Computed values

We ran r2SCAN on a pair made of a Mg-for-Si substitution and a Si antisite on the N site in β-Si<sub>3</sub>N<sub>4</sub> (P6<sub>3</sub>/m) (3-fold Si-coordinated N site, mean distance 1.73 Å, total magnetic moment 1 μB for q = 0 and 0 μB for q = -1, metastable configuration for q = 0) (remark: it has rearranged away from the named sites; such values missed their lab check) and found that its PL FWHM (0 K, electron capture, initial charge 0) is 0.49 eV and its spectral width of the emission at T = 0 K (h⁺ capture, initial q = -1) is 0.51 eV.
When a lone Nb adatom at a square-microfaceted A step on Pd(111) is calculated with transition-state theory on r2SCAN+rVV10 with PBEsol's prefactor (remark: this method missed its lab check on barriers; the adatom is metastable, as it's lower once it enters or rearranges the surface; the slab's magnetism may be an artefact; the prefactor is assumed, and may be tenfold off), the single-path rate of adatom descent at the step via atomic exchange at 25 °C is 2.1e+07 s⁻¹, the single-path rate of adatom descent at the step via atomic exchange at 100 °C is 2.4e+08 s⁻¹, the single-path rate of adatom descent at the step via atomic exchange at 250 °C is 4e+09 s⁻¹ and the single-path rate of adatom descent at the step via atomic exchange at 400 °C is 1.9e+10 s⁻¹.
We ran r2SCAN+rVV10 on free-standing monolayer 1H-MoS2 with a hole of one ring (three Mo and three S columns) (in a 72-atom periodic cell of the sheet) and found that its theoretical gap between the filled and empty levels at Γ is 0.42 eV.
We ran r2SCAN on an In atom (bonded to 6 O; 3.83 Å from the defect) at interstitial H (charge -1; as H on metal; nearest metals In at 1.9 Å, In at 2.0 Å, Zn at 2.7 Å, In at 3.2 Å and In at 3.4 Å) in a-InZnO (In:Zn = 5:1) (remark: such values missed their lab check, which had only other elements; a learned potential made the glass; usually not the lowest form at this charge; the sign means little, as η is near 1) and found that its ¹¹⁵In C_Q is -75 MHz and its EFG asymmetry parameter η is 0.98.
We ran LAK on r2SCAN geometries on an O atom (bonded to 2 In and 1 Ga; 3.50 Å from the defect) at interstitial H (charge +1; as a hydroxyl; nearest metals Ga at 2.4 Å, Ga at 2.5 Å, Ga at 3.2 Å, Ga at 3.2 Å and In at 3.5 Å) in amorphous In-Ga-Zn oxide (In:Ga:Zn = 2:3:1) (remark: such values missed their lab check; a learned potential made the glass; includes a lasting rearrangement of the glass) and found that its ¹⁷O quadrupole coupling C_Q (eQV_zz/h) is 5.15 MHz.
When a Zn atom (bonded to 4 O; 3.63 Å from the defect) at an O vacancy holding one H (charge +1; as H on metal; the missing O was bonded to 1 In and 3 Zn; nearest metals Zn at 1.8 Å, Zn at 1.8 Å, Zn at 2.0 Å, In at 2.4 Å and Ga at 3.6 Å) in a-In–Ga–Zn–O with cation ratio In:Ga:Zn = 1:1:4 is calculated with HSE06 on r2SCAN geometries (remark: such values missed their lab check; a learned potential made the glass), the QCC C_Q for Zn-67 is 16.9 MHz.
When the reaction Ti(CH3)2Cp2* → Ti(CH3)Cp2* + CH3* on N/Ti-terminated TiN(100) is calculated with rev-vdW-DF2 (remark: this method missed its lab check; the barrier may be too low, as DFT didn't follow the whole path), the forward barrier E<sub>a</sub>,fwd, referenced to the adsorbed reactant is 0.47 eV and the transition-state level on the energy profile, with the gas-phase reactant as zero is -0.41 eV.
We ran HSE06 at r2SCAN's lattice on a pair made of a Ga-for-Zr substitution and a Si-for-Zr substitution in monoclinic ZrO<sub>2</sub> (P2<sub>1</sub>/c) (charge state -1, C1 symmetry) and found that its average distance between the defect Si atom and 4 neighboring O atoms is 1.654 angstrom.
We ran HSE06 on substitutional Zr in C (Fd-3m) (charge +1, spin 1/2, about Cs symmetry, nucleus: C with 4 C at 1.48 to 1.57 Å, 3.28 Å from the atom with the most spin, mean of 2 alike) and found that its ¹³C hyperfine A-tensor eigenvalue closest to zero is 10.6 MHz, its middle principal component of the carbon-13 HFC tensor (ordered by magnitude) is 10.8 MHz, its largest-magnitude principal value of the ¹³C hyperfine tensor is 13.1 MHz and its part of the ¹³C hyperfine constant a<sub>iso</sub> due to core-electron spin polarization is -0.28 MHz.
We ran RPBE//rev-vdW-DF2 on the elementary step CH<sub>3</sub>NH<sub>2</sub>* → CH<sub>3</sub>* + NH<sub>2</sub>* over Al/Cu-terminated η2-CuAl(001) with lattice axes ordered b < c < a and found that its forward barrier E<sub>a</sub>,fwd, referenced to the adsorbed reactant is 1.92 eV and its transition-state level on the energy profile, with the gas-phase reactant as zero is 1.13 eV.
We ran PBEsol on Cl on Se's site next to Cl on Se's site in 2H-WSe2 (P63/mmc) (2H polytype, at the measured lattice, charge 0, D3h symmetry, atom: one of the defect's two Cl, with 3 W as neighbours) (remark: the structure may be metastable in r2SCAN) and found that its highest single-atom vibrational wavenumber with all other atoms frozen is 242 cm^-1.
We ran r2SCAN+rVV10 on EtOH adsorbate on bare GaP(110) (intact molecule, surface coverage 0.80 nm^-2) (remark: this method missed its lab check) and found that its adsorption energy (negative if bound) is -1.21 eV.
We ran r2SCAN ΔSCF on HSE06 geometries on an added F atom (bonded to 1 Si at 1.61 Å; 1.0 Å into the amorphous SiO2 from the Si0.5Ge0.5/SiO2 interface at the channel's upper face) at a Si dangling bond (backed by two Si and one Ge) with added F (charge 0; 0.2 Å into the amorphous SiO2 from the Si0.5Ge0.5/SiO2 interface at the channel's upper face) in a stack of HfO<sub>2</sub>/SiO<sub>2</sub> on s-Si<sub>0.5</sub>Ge<sub>0.5</sub>(001) (pseudomorphic to Si) (remark: atoms' shifts narrowly missed their lab check; one small model of the interface; the alloy is an ordered stand-in) and found that its F 1s BE referenced to the Si<sub>0.5</sub>Ge<sub>0.5</sub> VBM (calibrated to a single experimental peak) is 685.75 eV.
When the reaction cyclo[C(CH2CH3)CH2CH2CHCH]* → EtCpH* + H* on Al-terminated Ni2Al3(10-11) (EtCpH: 1-ethylcyclopentadiene) is calculated with optB88-vdW//rev-vdW-DF2 (remark: the same calculation in rev-vdW-DF2 missed its lab check), the forward barrier E<sub>a</sub>,fwd, referenced to the adsorbed reactant is 1.10 eV.
We ran RPBE on migration of Sn atoms through the bulk iridium lattice (remark: the same calculation in r2SCAN missed its lab check) and found that its E<sub>m</sub> of the substitutional Sn–Ir vacancy pair is 2.50 eV.
We ran HSE06 ΔSCF on r2SCAN+rVV10 geometries on an N atom (bonded to 3 C, and to Ti of the surface) of intact adsorbed NEt3 on anatase TiO<sub>2</sub>(001) hydroxylated to 4.7 terminal OH groups/nm² (surface coverage 0.78 nm⁻²) (remark: the real surface's full reconstruction is left out; at best metastable, as a reacted form is lower) and found that its BE(N 1s) relative to E<sub>vac</sub> of the surface prior to adsorption (single-line experimental calibration) is 404.69 eV.
When gaseous P(NH2)(NHtBu)2 (name: aminobis(tert-butylamino)phosphine) is calculated with binary-encounter-Bethe (BEB) theory on Hartree-Fock orbitals with an ωB97M-V threshold (remark: not checked against measurements), the total electron impact ionisation cross-section at 50 eV is 29.1 Å², the total electron impact ionisation cross-section at 70 eV is 31.1 Å², the total electron impact ionisation cross-section at 100 eV is 30.4 Å², the total electron impact ionisation cross-section at 200 eV is 24.2 Å², the total electron impact ionisation cross-section at 500 eV is 14.2 Å² and the total electron impact ionisation cross-section at 1000 eV is 8.59 Å².
We ran rev-vdW-DF2 on the band of the Si-O stretch of O bonded to Mo and Si (mixed with the Mo-O stretch of O bonded to Mo and Si; one mode per cell) at the reacting site after the step O-Mo(NMe2)3* → O-MoH(NMe2)2* + MeN=CH2 (earlier: Mo(NMe2)4 binds at O-H and loses NMe2 as HNMe2) on alpha-cristobalite SiO<sub>2</sub> (101) surface carrying 4.9 × 10¹⁴ single silanols/cm² (cell area 1.6 nm²) (remark: the product may have lower forms) and found that its bond length averaged over the stretching bonds is 1.623 angstrom.
We ran r2SCAN+rVV10 with HSE06 band edges on an I-for-Te substitution in 2H-MoTe<sub>2</sub> (P6<sub>3</sub>/mmc) (under the most favourable growth conditions for the dopant, Δμ_I = -1.06 eV and Δμ_Te = -0.35 eV relative to the elemental phases) (remark: not checked against measurements) and found that its defect formation energy at the valence band maximum (q = +1) is 0.86 eV, its defect formation energy at the valence band maximum (q = 0) is 1.88 eV, its defect formation energy at the valence band maximum (q = -1) is 3.09 eV and its formation energy (E<sub>F</sub> = E<sub>g</sub>/2) is 1.46 eV.
We ran RPBE + transition-state theory with a kT/h prefactor on a regular Si-O bond near the interface of HfO<sub>2</sub> on Si(001) (0.1 Å into the Si from interface 2, the lower (001) face of Si against HfO2, total charge 0, reaction: Si-O + H2 → Si-H + H-O) (remark: one path at one site in one model; not checked against measurements) and found that its decadic logarithm of the forward rate constant in 1/s, corrected for zero-point energy, at 125 °C is -16.2 and its decadic logarithm of the forward rate constant in 1/s, corrected for zero-point energy, at 400 °C is -4.1.
We ran PBEsol ΔSCF on r2SCAN+rVV10 geometries on a Cl atom (bonded to Si, and to Ga of the surface; Cl-Si 2.48 Å, Cl-surface Ga 2.31 Å) of intact adsorbed Si2Cl6 on clean GaN(10-10) surface (surface coverage 1.01 nm⁻²) (remark: its lab check passed, but had no case like this; partly dissociated, with a bond stretched by over 18%; at best metastable, as a reacted form is lower) and found that its BE(Cl 2p3/2) relative to E<sub>vac</sub> of the surface prior to adsorption (single-line experimental calibration) is 204.06 eV.
We ran PBE0-D3(BJ)//ωB97X-D3(BJ) on the gas-phase reaction Ru(C2H5)Cp(CO)2 + Si(O)(OSiH3)2 → Ru(OSi(OSiH3)2(CH2CH3))Cp(CO)2 (second reactant: a molecular model of a silanone, which is an Si=O; surface modeled: silica) (remark: not checked against measurements) and found that its ΔH of reaction at 298 K is -211.4 kJ mol⁻¹.
We ran optB88-vdW//rev-vdW-DF2 on the reaction Me-amd* → CH3NC(CH3)NCH2* + H* on Ru(10-15) precovered with 23.6 B per nm² (1.35 nm² cell, Me-amd: N,N'-dimethylacetamidinate) (remark: not checked against measurements; the surface itself rearranges; the layer rearranges into a higher form than its reference, and a lower one may exist; the search may have missed a lower arrangement of the layer) and found that its surface reaction energy ΔE, each adsorbate in its own cell is -0.74 eV.
We ran ωB97X-D3(BJ) on the protonolysis reaction Sn(CH<sub>3</sub>)<sub>2</sub>Cl<sub>2</sub>(g) + HCl(g) → Sn(CH<sub>3</sub>)Cl<sub>3</sub>(g) + CH<sub>4</sub>(g) and found that its r(Sn–Cl) for the bond formed in the first product is 2.30 angstrom, its Sn–Cl Mayer bond order in the first product (new bond) is 1.00, its q_Sn (Hirshfeld, product 1) is 0.56 e, its r_H–C (new bond in product 2) is 1.10 angstrom and its MBO of the newly formed H–C bond in product 2 is 1.00.